[r2SCAN+rVV10] TiO2 (anatase), epitaxial (001) film at -3% misfit strain, I41/amd symmetry, axes referred to the undistorted anatase cell, a ≤ b (remark: this method missed its lab check; r2SCAN+rVV10 missed a lab check of how strain shifts anatase's soft mode): soft-mode frequency along a = 275 cm-1, soft-mode frequency along b = 275 cm-1, soft-mode frequency along c = 334 cm-1, soft-mode share of the ionic permittivity along a = 0.56, soft-mode share of the ionic permittivity along b = 0.56, soft-mode share of the ionic permittivity along c = 1
[r2SCAN meta-GGA] Σ3 (112)[1-10] symmetric tilt grain boundary in fcc Ag (remark: this method missed its lab check; a lower structure may exist): grain boundary energy = 0.365 J/m², excess volume per area = 0.14 Å
[LC-ωPBE-D3(BJ)/SMD//B3LYP-D4] aqueous-phase reaction between CH3C(O)OOH and SiHF(SiH3)2 forming CH3COOH and SiF(OH)(SiH3)2, in pure water, 1 M undissociated molecules, continuum solvation only (remark: checked against only a few measurements): Gibbs energy of reaction at 25 °C = -437.2 kJ/mol
[PBE0-D3(BJ)] gaseous TiCp2(NMe2)2: dipole moment = 0.45 D, HOMO energy = -5.09 eV, calculated HOMO-LUMO gap = 3.99 eV, zero-point energy = 878.7 kJ/mol, standard entropy at 298 K = 557 J/(mol K), harmonic wavenumber of the strongest infrared band = 2945 cm-1